Computed values

Crystal & System & Theory & Remark & Molecular adsorption energy (negative if bound) [eV] \\
\hline
hydroxylated monoclinic HfO2(-111), with 2.3 terminal OH and 2.3 bridging OH per nm² & (cyclopentadienyl)tris(dimethylamido)hafnium adsorbed, 1.31 nm² cell & HSE06-D3(BJ)//r2SCAN+rVV10 & not checked against measurements & -1.64 \\